r²SCAN predicts that HgAuTeF [P2_1/m] has a heat of formation of -0.64 eV/atom.

r²SCAN gives NaSrGaF6 [P212121] a heat of formation of -3.42 eV/atom.

r²SCAN gives CaCdPb [P-62m] a heat of formation of -0.51 eV/atom.

r²SCAN gives Ba2MnO3 [C2/c] a heat of formation of -2.56 eV/atom.

rev-vdW-DF2 gives K5AuCl4 [C2/m] a heat of formation of -1.75 eV/atom.

r²SCAN gives Hf2TiO6 [C2/c] a heat of formation of -3.59 eV/atom.

r²SCAN predicts that Ta2O5 [C2] has a heat of formation of -2.68 eV/atom. In experiments on Ta2O5 (phase not stated), the formation enthalpy is -488.8 kcal/mol (298 K, combustion calorimetry).

LDA predicts that MgGeO3 [Pbca] has a heat of formation of -2.45 eV/atom. When MgGeO3 (phase not stated) is measured, the formation enthalpy is -1208.3 kJ/mol (298 K).

optB86b-vdW gives TaTe5 [Cmcm] a heat of formation of -0.14 eV/atom.

r²SCAN predicts that NiPdGe [P4/nmm] has a heat of formation of -0.44 eV/atom.

r²SCAN gives Ag5Zn4Al [P4/mmm] a heat of formation of -0.03 eV/atom.

GGA-PBEsol predicts that Ti3NbIn2N2 [P3m1] has a heat of formation of -1.10 eV/atom.